First-principles data

PET-OMat-S (machine-learned potential) predicts that Au4S3 (I41/amd, no. 141) has an elastic constant C11 of 80.47 GPa, an elastic constant C12 of 37.71 GPa, an elastic constant C13 of 63.98 GPa, an elastic constant C33 of 124.2 GPa and an elastic constant C44 of -2.44 GPa.